DFT results

LiScBr₄ (P2/c, monoclinic) | r2SCAN+rVV10 | D_calc 3.86 g/cm³ | E_hull (compound itself excluded from the hull) 2 meV atom⁻¹ | atomization energy per atom 3.84 eV atom⁻¹
Ce2MgCu2 (P4/mbm) | r²SCAN | D_calc 6.12 g/cm³ | E_hull (compound itself excluded from the hull) -6 meV atom⁻¹ | atomization energy per atom 3.61 eV atom⁻¹ | DOS at the Fermi level 0.97 per eV per atom